Simulation summary

## a-SiO2 surface at a coverage of 4.1 OH/nm², band of the bend of OH bonded to Si (mixed with the motion of the slab's own bonds; the lower in wavenumber of 2 such; one mode per cell) at the reacting site before the step O-H* + SiCl4 → O-SiCl3* + HCl, supercell cross-section 1.5 nm²
r2SCAN+rVV10 results
remark: not checked against measurements; one small patch, and a learned potential made the glass; less sure, as it couples to atoms that were held
infrared intensity (per cell, field normal to the surface): 20 km/mol

## Si(111):H with one H on every atop site, band of the antisymmetric Hf-N stretch of N bonded to two C and Hf (mixed with the rock of CH3 bonded to C; one mode per cell) at the reacting site after the step Si-H* + Hf(NEtMe)4 → Si-Hf(NEtMe)3* + HNEtMe, supercell cross-section 1.2 nm²
r2SCAN+rVV10 results
remark: not checked against measurements; the product may have lower forms
infrared intensity (per cell, field normal to the surface): 0.0 km/mol